First-principles data

Compound & Space group & System & Theory & Result \\
\hline
WC-type niobium mononitride & P-6m2 & (11-20) surface plane, 8.9 Å thick film & PBE & mean distance to the nearest neighbour 2.159 Å; distance between the film's outermost nuclei 7.214 Å; shortest distance between two atoms 2.057 Å \\
ordered PdGe0.5Si0.5 & P2_1 & (100) surface plane, 4.9 Å thick film & PBEsol & mean distance to the nearest neighbour 2.458 Å; distance between the film's outermost nuclei 3.350 Å; shortest distance between two atoms 2.396 Å \\
Zr4CAs4 & I4/mmm & (100) surface, 4.6 Å film & PBEsol & mean distance to the nearest neighbour 2.416 Å; distance between the film's outermost nuclei 2.927 Å; shortest distance between two atoms 1.993 Å \\
C38-type manganese aluminum germanide & - & (100) surface plane, 3.8 Å thick film & PBEsol & mean distance to the nearest neighbour 2.498 Å; distance between the film's outermost nuclei 2.621 Å; shortest distance between two atoms 2.492 Å \\
zinc-blende GaAs & F-43m & (110) surface, 8.1 Å film & PBE & mean distance to the nearest neighbour 2.479 Å; distance between the film's outermost nuclei 6.635 Å; shortest distance between two atoms 2.466 Å \\
BiPO4 (bismuth(III) phosphate) & Cmcm & (001) surface plane, 3.6 Å thick film & PBEsol & mean distance to the nearest neighbour 1.659 Å; distance between the film's outermost nuclei 2.461 Å; shortest distance between two atoms 1.542 Å \\
6R-calcium digermanide & - & (11-20) surface plane, 8.0 Å thick film & PBEsol & mean distance to the nearest neighbour 2.616 Å; distance between the film's outermost nuclei 6.633 Å; shortest distance between two atoms 2.425 Å \\
intermetallic Ru2PtNi & Cm & (010) surface plane, 5.3 Å thick film & PBEsol & mean distance to the nearest neighbour 2.463 Å; distance between the film's outermost nuclei 3.966 Å; shortest distance between two atoms 2.403 Å \\
SnSb2Te4 & R-3m & two-dimensional crystal, 2-layer & rev-vdW-DF2 & mean distance to the nearest neighbour 3.078 Å; height between the outermost atoms 24.98 Å; mean spacing of the layers 13.86 Å \\
baddeleyite-type hafnia & - & (010) surface plane, 5.2 Å thick film & PBE & mean distance to the nearest neighbour 1.973 Å; distance between the film's outermost nuclei 4.134 Å; shortest distance between two atoms 1.926 Å \\
rhombohedral antimony & - & (11-20) surface plane, 17.5 Å thick film & PBE & mean distance to the nearest neighbour 2.875 Å; distance between the film's outermost nuclei 14.93 Å; shortest distance between two atoms 2.832 Å \\
MgZnCl4 & C2/m & sheet, 2 layers & PBE+D3(BJ) & mean distance to the nearest neighbour 2.481 Å; height between the outermost atoms 8.662 Å; mean spacing of the layers 5.891 Å \\
3R-molybdenum ditelluride & R3m & two-dimensional crystal, 2-layer & rev-vdW-DF2 & mean distance to the nearest neighbour 2.737 Å; height between the outermost atoms 10.71 Å; mean spacing of the layers 7.079 Å \\
HfZr2CN2 & P-3m1 & (10-10) surface, 8.4 Å film & PBEsol & mean distance to the nearest neighbour 2.137 Å; distance between the film's outermost nuclei 7.109 Å; shortest distance between two atoms 2.017 Å \\
NiAg2Cu3 & C2/m & (100) surface, 8.0 Å film & PBEsol & mean distance to the nearest neighbour 2.527 Å; distance between the film's outermost nuclei 6.840 Å; shortest distance between two atoms 2.451 Å \\
scandium indium aluminum nitride Sc3InAlN5 & Imm2 & (010) surface plane, 4.5 Å thick film & r2SCAN & mean distance to the nearest neighbour 2.137 Å; distance between the film's outermost nuclei 2.534 Å; shortest distance between two atoms 1.982 Å \\